Calculated properties

* MFM capacitor at 0 V (ferroelectric: Pca21 Hf0.5Zr0.5O2 (001), both electrodes: Si-terminated CoSi2 (001)), 8 cation planes thick, ordered alloy, fluorite-type CoSi2 strained to fit the film, abrupt single-domain model, polarization counted from cubic fluorite, with 1 O added for each outermost cation at its top interface, polarized away from the top interface, planes counted from the interface that the polarization points away from: r2SCAN+rVV10 (remark: not checked against measurements; the electrode is strained by up to 5.1%) DOS at the Fermi level in cation layer 7 0.0033 per eV per cation, DOS at the Fermi level in cation layer 8 0.095 per eV per cation
* a shorted capacitor of polar (Pca21) Hf0.5Zr0.5O2 (001) between Ti-ended TiN(111) electrodes, 8 cation planes thick, ordered alloy, rock-salt TiN strained to fit the film, abrupt single-domain model, polarization counted from cubic fluorite, with Pt in place of the metal of the electrode's first plane at its top interface, polarized away from the top interface, planes counted from the interface that the polarization points away from: r2SCAN+rVV10 (remark: not checked against measurements; an electrode reconstructed; the film became distorted at an interface) DOS at the Fermi level in cation layer 7 0.030 per eV per cation, DOS at the Fermi level in cation layer 8 0.30 per eV per cation
* shorted BaTiO3-based FeCAP (P4mm phase, (001) orientation) with Pt(001) electrodes, 17 cation planes thick, ending in BaO, at -3% biaxial strain, fcc Pt strained to fit the film, abrupt single-domain model, planes counted from the interface that the polarization points away from: r2SCAN+rVV10 (remark: not checked against measurements) DOS at the Fermi level in cation layer 7 3.4e-07 per eV per cation, DOS at the Fermi level in cation layer 8 2.3e-06 per eV per cation, DOS at the Fermi level in cation layer 9 2.3e-08 per eV per cation, DOS at the Fermi level in cation layer 10 1.1e-06 per eV per cation, DOS at the Fermi level in cation layer 11 3.4e-08 per eV per cation, DOS at the Fermi level in cation layer 12 1.5e-05 per eV per cation
* wurtzite-type Al0.67Sc0.33N(0001) capacitor with Ti-terminated TiN(111) electrodes at zero bias, 8 cation planes thick, ordered alloy with zigzag chains of the rarer cation, rock-salt TiN strained to fit the film, abrupt single-domain model, polarized from bottom to top, with one added N atom in the bottom electrode, one per 55 Å², neutral cell, planes counted from the interface that the polarization points away from: r2SCAN+rVV10 (remark: not checked against measurements; the electrode is strained by up to 5.6%; an electrode reconstructed; the added atom left the layer that it was put in) DOS at the Fermi level in cation layer 7 0.0070 per eV per cation, DOS at the Fermi level in cation layer 8 0.027 per eV per cation
* Mo(110)/wz-Al0.67Sc0.33N(0001)/Mo(110) heterostructure under short-circuit conditions, 8 cation planes thick, ordered alloy with zigzag chains of the rarer cation, bcc Mo strained to fit the film, abrupt single-domain model, with Nb in place of the metal of the electrode's first plane at its top interface, polarized toward the top interface, planes counted from the interface that the polarization points away from: r2SCAN+rVV10 (remark: not checked against measurements) DOS at the Fermi level in cation layer 7 0.0085 per eV per cation, DOS at the Fermi level in cation layer 8 0.059 per eV per cation
* a shorted capacitor of polar (Pca21) Hf0.5Zr0.5O2 (001) between Si-ended MoSi2(001) electrodes, 8 cation planes thick, ordered alloy, tetragonal MoSi2 strained to fit the film, abrupt single-domain model, polarization counted from cubic fluorite, polarized from bottom to top, with one O moved from the film's outermost layer into the electrode at the top interface, one per 53 Å², neutral cell, planes counted from the interface that the polarization points away from: r2SCAN+rVV10 (remark: not checked against measurements) DOS at the Fermi level in cation layer 7 0.0057 per eV per cation
* ferroelectric Pca2_1 Hf0.5Zr0.5O2(001) film sandwiched between O-terminated RuO2(100) electrodes under short-circuit conditions, 8 cation planes thick, ordered alloy, rutile RuO2 strained to fit the film, abrupt single-domain model, polarization counted from cubic fluorite, with 1/2 O added and 1/2 H added for each outermost cation at its top interface, polarized away from the top interface, planes counted from the interface that the polarization points away from: r2SCAN+rVV10 (remark: not checked against measurements; the film became distorted at an interface) DOS at the Fermi level in cation layer 7 0.0026 per eV per cation, DOS at the Fermi level in cation layer 8 0.051 per eV per cation
* RuAl(110)/FE-Hf0.5Zr0.5O2(001) (Pca2_1)/RuAl(110) junction at zero bias (short circuit), 8 cation planes thick, ordered alloy, CsCl-type RuAl strained to fit the film, abrupt single-domain model, polarization counted from cubic fluorite, with 1/2 H added for each outermost cation at its top interface, polarized toward the top interface, planes counted from the interface that the polarization points away from: r2SCAN+rVV10 (remark: not checked against measurements) DOS at the Fermi level in cation layer 7 0.0048 per eV per cation, DOS at the Fermi level in cation layer 8 0.080 per eV per cation
* Al(111)/wz-AlN(0001)/Al(111) heterostructure under short-circuit conditions, 8 cation planes thick, fcc Al strained to fit the film, abrupt single-domain model, polarized from bottom to top, with one N vacancy in the outermost layer at the bottom interface, one per 58 Å², neutral cell, planes counted from the interface that the polarization points away from: r2SCAN+rVV10 (remark: not checked against measurements; an electrode reconstructed) DOS at the Fermi level in cation layer 7 0.0035 per eV per cation, DOS at the Fermi level in cation layer 8 0.029 per eV per cation
* a shorted capacitor of wurtzite AlN (0001) between WSi2(110) electrodes, 8 cation planes thick, tetragonal WSi2 strained to fit the film, abrupt single-domain model, polarized from bottom to top, with one N vacancy in the outermost layer at the top interface, one per 75 Å², neutral cell, planes counted from the interface that the polarization points away from: r2SCAN+rVV10 (remark: not checked against measurements; an electrode reconstructed) DOS at the Fermi level in cation layer 7 0.0077 per eV per cation, DOS at the Fermi level in cation layer 8 0.016 per eV per cation
* capacitor stack at 0 V (film: wurtzite Ga0.67Sc0.33N (0001), both electrodes: Hf (0001)), 8 cation planes thick, ordered alloy with zigzag chains of the rarer cation, hcp Hf strained to fit the film, single domain, planes counted from the interface that the polarization points away from: r2SCAN+rVV10 (remark: not checked against measurements; an interface reacted) DOS at the Fermi level in cation layer 7 0.088 per eV per cation, DOS at the Fermi level in cation layer 8 0.28 per eV per cation